DFT results

We ran DFT-r2SCAN on an In atom (with a share of the trapped electrons; neighbours O at 2.08, 2.18 and 2.18 Å; nearest metal In at 2.87 Å; 2.18 Å from the defect) at an O vacancy (charge 0; the missing O was bonded to 3 In and 1 Ga; nearest metals In at 2.2 Å, Ga at 2.2 Å, In at 2.4 Å, In at 2.8 Å and In at 3.0 Å) in amorphous InGaZnO4 of low density (5.53 g/cm³) (remark: a learned potential made the glass) and found that its increase in s-electron count within the atomic sphere relative to the same atom without the defect is 0.15.